* tetragonal SrTiO3 (space group I4/mcm), Na on Sr's site next to Na on Sr's site, charge -1, spin 1/2, about C1 symmetry, nucleus: Sr with 12 O at 2.59 to 2.93 Å, 2.79 Å from the atom with the most spin: r2SCAN on HSE06 geometries (remark: this charge is never the stable one; some of the distortion may be the host's own) quadrupole coupling eQVzz/h of ⁸⁷Sr -6.22 MHz, net spin on the atom (in its Voronoi cell) -0.003 electrons